{"formula": "Y₆CSe₃S₂ (010)", "sg": "C2/m", "case": "5.8 Å film", "xc": "r2SCAN meta-GGA", "electronic density of states near the Fermi level (within about 0.2 eV) [states/eV per atom]": 0.656}
{"formula": "Fe4PtNi", "case": "(110) film, about 8 Å thick (on the ordered crystal's own axes), with Cu for the outermost Fe", "xc": "r2SCAN meta-GGA", "electronic density of states near the Fermi level (within about 0.2 eV) [states/eV per atom]": 0.678, "spin polarisation near the Fermi level [%]": -50.89, "maximum site-projected spin moment [μ_B]": 3.105}
{"formula": "Sc₄BBi₂ (001)", "sg": "I4/mmm", "case": "22.4 Å film", "xc": "r2SCAN+SOC", "electronic density of states near the Fermi level (within about 0.2 eV) [states/eV per atom]": 0.724}
{"formula": "Nb₂CuSi₂", "sg": "Immm", "xc": "DFT (PBEsol)", "electronic density of states near the Fermi level (within about 0.2 eV) [states/eV per atom]": 0.450, "shear modulus (VRH average) [GPa]": 110.2, "E_Hill [GPa]": 279.1, "Hill-averaged Poisson ratio": 0.266, "polycrystalline P-wave velocity [km/s]": 6.985, "shear sound speed (polycrystalline) [km/s]": 3.945}